[r2SCAN] TiNb5NiPt (Pmm2, no. 25), -0.75% (100) biaxial strain: volume = 16 Å3/atom
[optPBE-vdW] InGa2Al2P5 (C2221, no. 20) (remark: doubtful: it includes the strain energy of another functional's geometry): E_form = -0.5 eV atom⁻¹